DFT results

Compound	System	Theory	Remark	Result
interstitial H at the coincidence interface of NiAl(110) with Ru(0001)	one solute atom per 0.93 nm², matched at 8:15 surface cells, rotated by 30°, Ru strained by -0.2% and -2.2%	RPBE	not checked against measurements; an idealized interface, with no sites tried inside the Ru	E_seg at the most stable site, relative to a bulk NiAl interstitial site (negative = bound) -0.60 eV
interstitial H at the Σ7 (321)[-111] symmetric tilt grain boundary in CsCl-type NiAl	one solute atom per 0.92 nm²	r²SCAN	not checked against measurements	E_seg at the most stable site, relative to a bulk NiAl interstitial site (negative = bound) -0.54 eV
interstitial N at the coincidence interface of NiAl(110) with bcc Ta(110)	one solute atom per 0.70 nm², matched at 2:3 surface cells, rotated by 0°, Ta strained by 0.1% and 0.1%	PBEsol	not checked against measurements; an idealized interface, with no sites tried inside the Ta	E_seg at the most stable site, relative to a bulk NiAl interstitial site (negative = bound) -3.99 eV
interstitial O at the coincidence interface of NiAl(110) with Ta-terminated WC-type TaN(0001)	one solute atom per 1.51 nm², matched at 13:20 surface cells, rotated by 16.1°, TaN strained by 1.5% and -0.6%	RPBE	not checked against measurements; an idealized interface, with no sites tried inside the TaN	E_seg at the most stable site, relative to a bulk NiAl interstitial site (negative = bound) -2.26 eV
NiAl(110) / cubic 3C-SiC(111) (Si-terminated) coincidence interface containing interstitial C	most stable interstitial site, one solute atom per 1.16 nm², matched at 10:14 surface cells, rotated by 10.9°, SiC strained by 1.4% and -0.6%	r²SCAN	not checked against measurements; an idealized interface, with no sites tried inside the SiC	segregation energy relative to an interstitial site in bulk NiAl (negative = favourable) -2.25 eV